First-principles data

At the r2SCAN level, the aluminum–boron complex (Al_Si–B_Si) in alpha-quartz SiO₂ [P3₂21] (ground-state structure at each charge state q) (remark: the pair may not be bound; not checked against measurements) shows a min eig(P_ij), elastic dipole tensor, q = -2, E_F − E_VBM = 0 (positive for expansion) of -3.2 eV, a middle principal elastic dipole moment at charge -2, Fermi level at VBM (sign convention: positive expands the crystal) of -2.5 eV and a highest principal component of the elastic dipole tensor, P_max (charge state -2, Fermi level at the valence band maximum, positive for expansion of the host) of 2.1 eV. At the r2SCAN level, a Zn atom (with a share of the trapped electrons; neighbours O at 2.01, 2.05 and 2.17 Å; nearest metal In at 2.77 Å; 4.71 Å from the defect) at interstitial H (charge -1; as a hydroxyl; nearest metals Zn at 2.2 Å, In at 2.4 Å, In at 2.6 Å, Zn at 2.7 Å and Zn at 2.8 Å) in a-InGaZnO (In:Ga:Zn = 2:1:3) (remark: such values missed their lab check; a learned potential made the glass; it may ionize in a larger cell; metals trap two of the electrons, and in HSE06 such forms are almost never as stable as charge +1) shows a QCC C_Q for Zn-67 of 11.9 MHz and a quadrupolar asymmetry parameter η_Q of 0.66.